Calculated properties

Compound & Space group & Method & Volume [Å³ per atom] \\
\hline
LaInBiN & P6$_{3}$mc, no. 186 & HSE & 26.1 \\